Calculated properties

| Compound | Case | Theory | Remark | C_Q (e²qQ/h) of ¹⁷O [MHz] |
|---|---|---|---|---|
| amorphous InGaZnO4 of low density (5.24 g/cm³) | O atom (bonded to 4 In at 2.11 to 2.38 Å), defect-free, quenched sample 2 | LAK on r²SCAN geometries | such values missed their lab check; a learned potential made the glass | 2.45 |